Computed values

beta-gallia in No. 12, Ni incorporated on the Ga sublattice, octahedral Ga site, charge +1, no free-carrier scattering, 1e20 defects/cm³
functional: r2SCAN + T-matrix and Boltzmann transport
remark: this method missed its lab check on dopants that give free carriers; the change in the bonds probably reaches beyond the atoms calculated; the longest shear waves are probably too slow
mean phonon-defect scattering rate from the mass change alone (1 THz): 0.0020 ns⁻¹

the gas-phase ion-pair formation e⁻ + Mg(OH)(acac) → Mg(acac)⁺ + OH⁻ + e⁻, acac: acetylacetonato
functional: PBE0-D3(BJ)//ωB97X-D3(BJ)
remark: not checked against measurements
thermochemical threshold energy at 0 K: 9.12 eV

Si₂N₂O (disilicon dinitride oxide) in No. 36, Sb incorporated on the Si sublattice, net spin 0 μB at charge +1 and 1 μB at charge 0
functional: r2SCAN
remark: such barriers missed their lab check, and real ones can be far lower
classical capture barrier from the configuration-coordinate curves (hole capture at charge 0): 0.15 eV
Marcus capture barrier (hole capture at charge 0): 0.09 eV

SiO₂ (silicon(IV) oxide) in No. 92, α-cristobalite structure, in shear on (010) along [100], other stresses relaxed
functional: r2SCAN
volume change (at 42% shear strain): -13.2 %
volume change (at 45.5% shear strain): -14.1 %
volume change (at 49% shear strain): -14.8 %
volume change (at 52.5% shear strain): -15.4 %

H_i in a-In-Mg-O (In:Mg = 5:1), 17 sampled sites that can trap electrons, Fermi level at the conduction band minimum
functional: HSE06 (relaxed in HSE06)
remark: a learned potential made the glass; not checked against measurements
share of sites whose stable charge is +1: 100 %

GaF₃(011̄2) + 1 GaF₃ unit, reaction Ga* + 3 F* + 2 Ga(NMe2)3(g) → 3 GaF(NMe2)2(g) at the added Ga atom (originally bonded to 6 F), 2.01 nm² cell
functional: HSE06-D3(BJ)//r2SCAN+rVV10
remark: r2SCAN+rVV10 missed its lab check on which materials etch
overall reaction energy per atom removed: 1.79 eV

amorphous GaZnO_x (Ga/Zn = 1/5), hydroxyl's O at an O vacancy holding two H (charge +2)
functional: r2SCAN ΔSCF
remark: a learned potential made the glass; some sites include a lasting rearrangement of the glass
scatter (1σ) of the core-level O 1s binding-energy shift (over 7 sites): 0.37 eV

Y/V co-substituted anatase TiO₂ with 1 Y and 1 V on the Ti sublattice per 16 f.u., lowest arrangement found, stress-free, space group P1
functional: PBEsol
remark: not checked against measurements
lowest zone-center optical phonon (48-atom cell, no LO-TO splitting): 61 cm-1
highest zone-center optical phonon (48-atom cell, no LO-TO splitting): 959 cm-1

orthorhombic antipolar Hf₀.₅Zr₀.₅O₂ (space group No. 61, Pbca) containing erbium on 6.25% of its cation sites and charge-balancing oxygen vacancies on 1.56% of its O sites, clamped to the polar phase's (111) plane at -2% biaxial strain, in its own lowest orientation, one quasi-random Hf15Zr15Er2O63 cell
functional: r2SCAN+rVV10
effective coordination number of Er: 6.4
mean bond length of Er: 2.228 Å
effective coordination number of Hf: 6.8
mean bond length of Hf: 2.119 Å
effective coordination number of Zr: 6.7
mean bond length of Zr: 2.131 Å

HfZrO₄ (hafnium zirconate) in No. 7, Al incorporated on the Zr sublattice, net spin 2 μB at charge +1 and 1 μB at charge 0
functional: HISS
remark: the same atoms are lower as another defect; such values missed their lab check
vertical emission energy if radiative (electron capture at charge +1): 3.95 eV

bare Rh(111), ordered monolayer of the alcohol C4H10O (R-OH → RO* + ½ H2, R = butyl), 4.6 molecules per nm², 2 per cell
functional: optB88-vdW on rev-vdW-DF2 geometries
remark: not checked against measurements; noisy by about 0.05 eV
work function of the uncoated surface: 5.47 eV

Mo₂N (dimolybdenum nitride) in No. 141, Pt incorporated on the N sublattice
functional: optB86b-vdW on r2SCAN geometries
remark: not checked against measurements; the host's order may not be its lowest; the perfect host can distort, which makes this less sure
solution energy (against bulk Pt and N2): 6.09 eV

NbB₂ (niobium diboride) in No. 191, Ir incorporated on the Nb sublattice
functional: optB86b-vdW on r2SCAN geometries
remark: not checked against measurements
solution energy (against bulk Ir and bulk Nb): 3.50 eV

monoclinic HfO2 in P21/c, Lu on Hf's site next to Ti on Hf's site, charge +1, spin 1, about C1 symmetry, nucleus: O with 1 Ti at 2.08 Å and 2 Hf at 2.23 to 2.27 Å, with the most spin
functional: HSE06
net p spin on the atom (in its PAW sphere): 0.665 electrons

BN (boron nitride) in No. 216, struck B lattice atom, bonded to 4 N, 184-atom cell at 0 K, kicked along [-1 0.15 0.55], 46° from pointing at a bonded neighbour, on a line that passes 0.7 Å from the N atom 2.9 Å ahead, one trajectory after a recoil of 97.2 eV
functional: r2SCAN molecular dynamics
distance of the struck atom from its site (at 23.05 fs): 3.80 Å
distance of the struck atom from its site (at 34.42 fs): 3.87 Å
distance of the struck atom from its site (at 51.45 fs): 3.40 Å
distance of the struck atom from its site (at 76.62 fs): 2.89 Å
distance of the struck atom from its site (at 114.61 fs): 2.55 Å
distance of the struck atom from its site (at 172.57 fs): 2.60 Å

product complex (PC) for CrO₂Cl₂ + N₂H₄ → CrO₂(NH₂NH)Cl + HCl (protolysis, gas phase), singlet
functional: r2SCAN-D4//ωB97X-D3(BJ)
remark: not checked against measurements; spin-contaminated
enthalpy at 298 K relative to the separated reactants: -43.9 kJ/mol

gaseous AlF2(NH2), name: amidodifluoroaluminium
functional: G0W0@ωB97X-D3(BJ)//ωB97X-D3(BJ)
binding energy of occupied level 1 (counted from the highest, with levels of like energy grouped): 10.9 eV

amorphous In-Ga-Zn oxide (In:Ga:Zn = 3:1:1), In atom (bonded to 5 O; 2.62 Å from the defect) at interstitial H (charge +1; as a hydroxyl; nearest metals Zn at 2.4 Å, In at 2.6 Å, In at 2.7 Å, In at 2.8 Å and In at 3.4 Å)
functional: r2SCAN
remark: not checked against measurements; a learned potential made the glass; without the cell's charged background, about 0.2 eV higher per unit of positive charge; with the core hole its sign may differ
initial-state In 1s binding-energy shift (relative to its element's mean in the defect-free film): 0.22 eV
initial-state In 1s binding-energy shift (relative to the same atom without the defect): 0.25 eV

C-doped BP (F-43m, 6.25% of B sites substituted, 2.7×10²¹ cm⁻³), periodic array of neutral dopants, at the undoped r2SCAN lattice, no spin-orbit coupling
functional: r2SCAN
remark: the same calculation in HSE06 missed its lab check; the Fermi level is uncertain
Fermi level above the valence band edge: 1.793 eV

Ti₅Si₃ (pentatitanium trisilicide) in No. 193, exchange of a host Si atom with a neighboring Si vacancy, 3.88 Å jump with fractional vector 0, -0.39, 0.5
functional: RPBE
remark: not checked against measurements; not relaxed in its magnetic state; the jump passes through an intermediate minimum
energy barrier: 4.28 eV

reaction of [TaO(OH)₄(H₂O)]⁻ with C₆H₅NO₂ in water to give [TaO(C₆H₄NO₂)(OH)₃]⁻ and 2 H₂O, ligand, in any protonation state: picolinate
functional: r2SCAN-D4/SMD//B3LYP-D4 with no outer waters
remark: not checked against measurements, and ωB97M-V/SMD's mean absolute error on binding constants is 9.3 log units
log10 of the equilibrium constant at 25 °C: 7.7

amorphous GaZnO_x (Ga/Zn = 1/1), Ga atom (bonded to 4 O at 1.82 to 1.90 Å), defect-free, quenched sample 5
functional: LAK on r2SCAN geometries
remark: such values missed their lab check; a learned potential made the glass
quadrupole coupling C_Q of ⁷¹Ga: 11.0 MHz

the reaction Ni(tmeda)(C2H5)Cl* + H* → Ni(tmeda)Cl* + C2H6* on Al-terminated Ni2Al3(10-11), tmeda: tetramethylethylenediamine
functional: harmonic transition-state theory on RPBE//rev-vdW-DF2
remark: a bond is so stretched that an adsorbate may be little more than its pieces; a pose with a barely broken bond is lower
log10 of the forward rate constant in s⁻¹ (200 °C, per site at unit coverages): -0.5
log10 of the forward rate constant in s⁻¹ (300 °C, per site at unit coverages): 2.0
log10 of the forward rate constant in s⁻¹ (400 °C, per site at unit coverages): 3.8

3C-SiC in F-43m, Co on Si's site, 3C polytype, charge -1, spin 2, about D2d symmetry, nucleus: Si with 4 C at 1.85 to 1.89 Å, 3.08 Å from the atom with the most spin, mean of 8 alike
functional: PBEsol on HSE06 geometries
remark: not a gapped ground state in this method
net spin on the atom (in its Voronoi cell): 0.026 electrons